AgAuS (Cmcm) | r2SCAN+rVV10 | crystallographic density Dx 9.23 g/cm³ | energy relative to competing phases 9 meV/atom | cohesive energy per atom 3.45 eV per atom; vs measured: AgAuS (petrovskaite): density = 9.44 g/cm³ (X-ray density)
Li2BeGeO4 (Pc) | r2SCAN+rVV10 | crystallographic density Dx 3.58 g/cm³ | energy relative to competing phases -13 meV/atom | cohesive energy per atom 5.23 eV per atom
Sr2CuO2Br (R-3m) | r2SCAN+rVV10 | net magnetic moment μ 0.00 μ_B/atom
La3Cu3Sb4 (I-43d) | DFT-HSE06 | theoretical bandgap 0.53 eV
CsFe2F7 (P4/mbm) | r2SCAN+U | net magnetic moment μ 0.00 μ_B/atom
Li4Mo5O10 (P-1) | DFT-r2SCAN | theoretical min. direct gap 0.27 eV
LiAlSe2 (Pna21) | DFT-r2SCAN | crystallographic density Dx 3.42 g/cm³ | energy relative to competing phases -101 meV/atom | cohesive energy per atom 3.82 eV per atom
Zn2Cr4SeS7 (R3m) | DFT-r2SCAN | maximum local magnetic moment 2.79 Bohr magnetons | spontaneous magnetization 0.55 T | energy change from FM to the most stable non-FM ordering 3 meV per magnetic atom
Cr3Rh3SiP2 (P-62m) | DFT-PBE | crystallographic density Dx 7.57 g/cm³ | energy relative to competing phases 52 meV/atom | cohesive energy per atom 5.11 eV per atom | Fermi-level density of states 0.72 per eV per atom
Rb2NaLiO2 (P4/nmm) | DFT-r2SCAN | crystallographic density Dx 3.91 g/cm³ | cohesive energy per atom 2.97 eV per atom
UCo (Pmma) | DFT-r2SCAN | net magnetic moment μ 0.00 μ_B/atom
KLuTe2 (R-3m) | DFT-HSE06 | ΔEf -1.54 eV per atom
Fe2Cr2O9 (C2/m) | r2SCAN+U | maximum local magnetic moment 3.66 Bohr magnetons | spontaneous magnetization 0.00 T | energy change from FM to the most stable non-FM ordering -170 meV per magnetic atom
Al2MoO6 (P4_2/mnm) | DFT-r2SCAN | ΔEf -2.71 eV per atom
manganese(II) metasilicate (C222_1) | r2SCAN+U | crystallographic density Dx 3.13 g/cm³ | energy relative to competing phases 62 meV/atom; vs measured: MnSiO3 (rhodonite, P-1): density = 3.6 g/cm³
Cu5Se2S10 (P2/m) | r2SCAN+rVV10 | crystallographic density Dx 4.49 g/cm³ | energy relative to competing phases 45 meV/atom | cohesive energy per atom 3.49 eV per atom | Fermi-level density of states 0.43 per eV per atom